Calculated properties

r2SCAN+rVV10 predicts that Ca4Rh2CuZn (P-6m2) has a mean Bader charge (Ca) of 1.07 e, a mean Bader charge (Rh) of -1.63 e, a mean Bader charge (Cu) of -0.63 e and a mean Bader charge (Zn) of -0.40 e. r2SCAN gives NaBeH₃ (P2₁/c) a quadrupole coupling size (Be) of 0.813 MHz and a highest NQR line (Be) of 0.426 MHz. r2SCAN predicts that Pt₂PdGa (Fmmm) has a colour CIELAB (L*) of 84, a colour CIELAB (a*) of -1, a colour CIELAB (b*) of 7 and a colour CIELAB (C*) of 7. r2SCAN predicts that Ru₇B₃ (P6₃mc) has an absorption of a small sphere in water (400 to 700 nm) of 11 μm²/μm³ and an absorption of a small sphere in water (700 to 1350 nm) of 2.3 μm²/μm³. r2SCAN gives Ti₄ZnAl₁₁ (P4mm) a resistivity times mean free path along worst axis of 48.3 ×10⁻¹⁶ Ω m². r2SCAN gives Sr2Pd3CuAs4 (P-4m2) a colour CIELAB (L*) of 75, a colour CIELAB (a*) of 4, a colour CIELAB (b*) of 33 and a colour CIELAB (C*) of 33. r2SCAN shifted to the HSE06 gap predicts that CePmO2Te (I4mm) (remark: 4f levels left out) has a calculated onset above band gap of 0.41 eV, an onset of direct absorption at 10 per μm of 3.01 eV, a direct absorption at 589 nm of 0.00 per μm and an efficiency of an ideal solar cell 0.5 μm thick by direct absorption of 5.9 %. r2SCAN gives Ba₂Rh₄InSb₃ (P4̄m2) a resistivity times mean free path along worst axis of 34.7 ×10⁻¹⁶ Ω m². r2SCAN gives TiIr₄Zn₂Ga (P4/mmm) an electrons per atom (filled shells, Ga 4s) of 1.2, a band centre from the Fermi level (filled shells, Ga 4s) of -8.05 eV, an electrons per atom (filled shells, Ga 4p) of 2.6 and a band centre from the Fermi level (filled shells, Ga 4p) of -4.74 eV. r2SCAN+U gives V₂O₃F₃ (P1) an elastic constant (C11) of 91.8 GPa, an elastic constant (C12) of -37.7 GPa, an elastic constant (C13) of 18.4 GPa, an elastic constant (C22) of 84.1 GPa, an elastic constant (C23) of 28.9 GPa and an elastic constant (C33) of 129 GPa. r2SCAN predicts that ZnSbF6 (R-3) has a mean Bader basin volume (Zn) of 8.6 Å³, a mean Bader basin volume (Sb) of 11.4 Å³ and a mean Bader basin volume (F) of 15.6 Å³. r2SCAN predicts that Y₄SiAsS₂ (P2/m) has a volume of 23.2 Å³ per atom. r2SCAN+U predicts that ZnMnCr₂F₈ (C2/m) has an elastic constant (C44) of 23.1 GPa, an elastic constant (C55) of 35.5 GPa, an elastic constant (C66) of 10.7 GPa, an elastic constant (C15) of 18.2 GPa, an elastic constant (C25) of -2.5 GPa and an elastic constant (C35) of 6.9 GPa. r2SCAN predicts that BaPt4Al4 (I4/m) has an energy of formation of -1.03 eV per atom. r2SCAN+U gives Mn2O(PO4) (Pnma) an electron density of states mass of 4.7 m_e, an effective density of conduction states at 300 K of 2.6e+20 per cm³, a distance to the next conduction band of its spin of 0.01 eV, a hole mass of 3.3 m_e, a hole density of states mass of 3.2 m_e and an effective density of valence states at 300 K of 1.4e+20 per cm³. r2SCAN+rVV10 gives Sr₄CaTe₅ (I4/mmm) a field gradient Vzz (Ca) of -0.77 ×10²¹ V/m², a field gradient's asymmetry (Ca) of 0.00, a quadrupole coupling size (Ca) of 0.759 MHz and a highest NQR line (Ca) of 0.163 MHz.